DFT results

NiAl (Pm-3m), randomly placed Ni vacancies, 6.1 per 100 lattice sites, or 12% of the Ni sites by PBEsol -> root-mean-square displacement of atoms from their ideal lattice positions 0.06 Å, largest principal strain against the perfect crystal at equal volume (in any cell, uncertain by up to 2 points) 0.4 %
3C-carborundum, Mo-on-Si substitution (Mo_Si), charge +2, no free-carrier scattering, 1e20 defects/cm³ by HSE06 (partly with r2SCAN force constants) + T-matrix and Boltzmann transport (remark: the same calculation in r2SCAN missed its lab check on dopants that give free carriers; the defect's scattering is probably a little low; from a small supercell, whose images affect the defect strongly) -> average phonon-defect relaxation rate 1/τ at 2 THz, force-constant change only 0.19 ns⁻¹, average phonon-defect relaxation rate 1/τ at 3 THz, force-constant change only 0.97 ns⁻¹, average phonon-defect relaxation rate 1/τ at 4 THz, force-constant change only 3.0 ns⁻¹, average phonon-defect relaxation rate 1/τ at 6 THz, force-constant change only 13 ns⁻¹, average phonon-defect relaxation rate 1/τ at 8 THz, force-constant change only 48 ns⁻¹, average phonon-defect relaxation rate 1/τ at 12 THz, force-constant change only 53 ns⁻¹
otherwise Cl-covered Ge(001)-2×1, reaction SiH2(g) → SiH2* (addition to dangling bonds; the Si atom bridges the two sites) at the two atoms of one dimer (bare Ge and bare Ge), 2.56 nm² cell by r2SCAN+rVV10 (remark: this method missed its lab check on barriers; no saddle was found) -> Ea from the start of the path 0.00 eV
*Al(CH3)2Cl → *Al(CH3)2 + *Cl on Al3Ti(110) (Al-terminated) by harmonic transition-state theory on RPBE//rev-vdW-DF2 (remark: only an estimate, as no saddle converged) -> log10(k_rev/s⁻¹) at 300 °C, per site at unit coverages 11.5, log10 of the reaction probability per incident gas molecule at 300 °C -3.0
amorphous In-Ga-Zn-O (In:Ga:Zn = 2:1:1), H atom (of a hydroxyl; nearest O at 0.997 and 1.78 Å; its O has In at 2.10 Å (which has 5 O), In at 2.17 Å (5 O), In at 2.27 Å (6 O)) at interstitial H (charge +1; as a hydroxyl; nearest metals In at 2.4 Å, In at 2.5 Å, Ga at 2.6 Å, In at 2.8 Å and In at 3.0 Å) by r2SCAN (remark: such values missed their lab check, which had only other elements; a learned potential made the glass) -> electric quadrupole coupling constant C_Q of the ²H nucleus 0.201 MHz, asymmetry parameter η of the electric field gradient tensor 0.10
exit-channel complex of the gas-phase MoO2Br2 + Al(CH3)3 → MoO2(CH3)Br + Al(CH3)2Br ligand exchange, singlet by PW6B95-D3(BJ)//ωB97X-D3(BJ) (remark: not checked against measurements) -> relative enthalpy ΔH at 298 K (isolated reactants taken as zero) -143.2 kJ mol⁻¹
an isolated pair of neutral Os and Au atoms, lowest electronic state found, relative to the separate atoms by scalar-relativistic r2SCAN (remark: not checked against measurements) -> interaction potential at an internuclear distance of 1 Å 323.6 eV, interaction potential at an internuclear distance of 1.1 Å 200.1 eV
monoclinic hafnium(IV) oxide, H–H complex (H_i–H_i), net spin 1 μB at charge +1 and 0 μB at charge 0, in a metastable form at charge +1 by r2SCAN (remark: one charge is never the lowest (negative U)) -> generalised configuration coordinate offset ΔQ between the +1 and 0 charge states 4.08 amu^½ Å, largest atomic displacement between the +1 and 0 charge states 0.78 Å